Simulation summary

Compound & Space group & Case & Theory & Work function [eV] \\
\hline
Ge2 Mg1 Tm2 & P4/mbm, no. 127 & (201) slab & r²SCAN & 3.81 \\
Al5 W1 & P6$_3$22, no. 182 & (10$\bar{1}$0) slab & r²SCAN & 4.26 \\
Au11 Mn3 & C2/m, no. 12 & (11$\bar{1}$) slab & r²SCAN & 4.48 \\
Y10Sn3Sb3 & P-62m & (10-12) surface & r²SCAN & 3.41 \\
Os1 Pd1 Sc2 & Fm$\bar{3}$m, no. 225 & (331) slab & r²SCAN+rVV10 & 3.85 \\
Zr2Si & I4/mcm & (101) surface & r²SCAN & 3.26 \\
VCrB4 & P6/mmm & (11-24) surface & r²SCAN & 4.92 \\
Au1 Ba1 Si1 & P2$_1$3, no. 198 & (110) slab & r²SCAN & 2.13 \\
Sr3Ga8 & Immm & (010) surface & r²SCAN & 3.59 \\
Nb4NiBi2 & I4/mcm & (110) surface, no spin & r²SCAN & 4.50 \\
Fe8 Mn1 & R$\bar{3}$, no. 148 & (22$\bar{4}$3) slab & r²SCAN & 3.75 \\
Ca2 In1 Pt2 & C2/c, no. 15 & (010) slab & r²SCAN & 3.35 \\
Ag5 Li5 Mg2 & C2/m, no. 12 & (30$\bar{1}$) slab & r²SCAN & 3.58 \\
Co2 Si1 V1 & Fm$\bar{3}$m, no. 225 & (211) slab & r²SCAN & 4.30 \\
Cd3 In3 Sc2 & Pmmm, no. 47 & (112) slab & r²SCAN & 3.97 \\
Ba5 I4 Tl1 & I4/m, no. 87 & (001) slab & r²SCAN & 2.00 \\
Cl1 Zr1 & R$\bar{3}$m, no. 166 & (0001) slab & r²SCAN+D4 & 3.79 \\
Se1 Si1 Y2 & I4$_1$/amd, no. 141 & (101) slab & r²SCAN & 3.41 \\
Cu4 La2 Zn5 & Fmmm, no. 69 & (010) slab & r²SCAN & 2.80 \\
Au2 Ca1 & Imma, no. 74 & (121) slab & r²SCAN+rVV10 & 3.58 \\
Sn4 Sr1 & Cmcm, no. 63 & (111) slab & r²SCAN & 3.80 \\
Co1 Ga4 & R$\bar{3}$m, no. 166 & (11$\bar{2}$3) slab, no spin & r²SCAN & 4.39 \\
Zr2CuSi4 & Cmcm & (171) surface & r²SCAN+rVV10 & 4.40 \\
CoAl2 & Fd-3m & (100) surface, no spin & r²SCAN & 4.40 \\